We ran r²SCAN on TiK2TeO6 (#225) and found that its ΔHf is -2.15 eV per atom.
When Ca2AsP7 (#1) is calculated with GGA-PBEsol, the ΔHf is -0.47 eV per atom.
When KRb2Cu3As2 (R-3m) is calculated with PET-MAD-S 1.6 (machine-learned potential), the ΔHf is -0.36 eV per atom.
We ran HSE on Lu2Zr2S7 (Fd-3m) and found that its ΔHf is -1.75 eV per atom.
When Al4AuRh3 (#123) is calculated with HSE (remark: doubtful: it includes the strain energy of another functional's geometry), the ΔHf is -1.08 eV per atom.
We ran optB88-vdW on CdPb4Te5 (#166) (remark: doubtful: it includes the strain energy of another functional's geometry) and found that its ΔHf is -0.38 eV per atom.
We ran HSE on NbW2B2 (#127) and found that its ΔHf is -0.41 eV per atom.
We ran PBEsol+D3(BJ) on Zn2Be3S5 (#160) (remark: doubtful: it includes the strain energy of another functional's geometry) and found that its ΔHf is -0.99 eV per atom.
When TaTi3C2N2 (P-6m2) is calculated with SCAN (remark: doubtful: it includes the strain energy of another functional's geometry), the ΔHf is -1.23 eV per atom.
When Ga3Sr2Ba (#2) is calculated with SOGGA11, the ΔHf is -0.51 eV per atom.
We ran PET-OMat-S (machine-learned potential) on Al5CoLa (#123) and found that its ΔHf is -0.38 eV per atom.
We ran HSE on Cu4MgTe2Se3 (#1) (remark: doubtful: it includes the strain energy of another functional's geometry) and found that its ΔHf is -0.25 eV per atom.
We ran LDA on Pb3Zn3Se5Te (#156) (remark: doubtful: it includes the strain energy of another functional's geometry) and found that its ΔHf is -0.35 eV per atom.
We ran MACE-MPA-0 (machine-learned potential) on Pt6Ge2Si (#189) and found that its ΔHf is -0.45 eV per atom.
When HfSnK2Te4 (#10) is calculated with LDA (remark: doubtful: it includes the strain energy of another functional's geometry), the ΔHf is -0.79 eV per atom.
When WVP2 (#44) is calculated with GGA-PBEsol, the ΔHf is -0.74 eV per atom.
We ran BLYP+D3(BJ) on Cd7S4Se3 (#44) (remark: doubtful: it includes the strain energy of another functional's geometry) and found that its ΔHf is -0.71 eV per atom.
We ran HSE06+D3(BJ) on SnTaZrSe6 (#156) and found that its ΔHf is -0.92 eV per atom.
We ran GGA-PBEsol on Pt4Au (R-3m) and found that its ΔHf is 0.02 eV per atom.
We ran SCAN on AlIrHfMg (#216) and found that its ΔHf is -0.79 eV per atom.
When NaNO2 (Imm2) is measured, the formation enthalpy is -358.7 kJ/mol (298 K). When NaNO2 (Imm2) is calculated with GAM, the ΔHf is -0.82 eV per atom.
We ran PET-OMat-S (machine-learned potential) on HfTiNbSn (P4mm) and found that its ΔHf is -0.26 eV per atom.
We ran HSE on GaCu4Lu (#65) (remark: doubtful: it includes the strain energy of another functional's geometry) and found that its ΔHf is -0.28 eV per atom.
We ran TPSS on CsNaHgS2 (I-4m2) and found that its ΔHf is -0.82 eV per atom.
We ran GGA-PBEsol on Zr2ScMg (#25) and found that its ΔHf is 0.02 eV per atom.
When Rb2SeSO5 (#1) is calculated with LDA (remark: doubtful: it includes the strain energy of another functional's geometry), the ΔHf is -1.66 eV per atom.
We ran r²SCAN on RbKH2I4 (#97) and found that its ΔHf is -0.98 eV per atom.
When SnGe3C2 (#8) is calculated with SCAN (remark: doubtful: it includes the strain energy of another functional's geometry), the ΔHf is 0.61 eV per atom.
When InP (F-43m) is measured, the formation enthalpy is -0.46 eV/atom (298 K). We ran LDA on InP (#87) (remark: doubtful: it includes the strain energy of another functional's geometry) and found that its ΔHf is 0.15 eV per atom.
We ran LDA on Ta2W5Nb (#139) and found that its ΔHf is -0.10 eV per atom.
When A15 Mo3Sn (Pm-3n) is calculated with HSE, the ΔHf is 0.06 eV per atom.
When CsSbSTe (#160) is calculated with GAM, the ΔHf is -0.45 eV per atom.